Calculated properties

According to r2SCAN, Al8Co8Sr2Na (P4/mmm) has a ΔEf of -0.33 eV/atom. At the r2SCAN level, GaPt2Fe3 (Immm) shows a ΔEf of -0.33 eV/atom.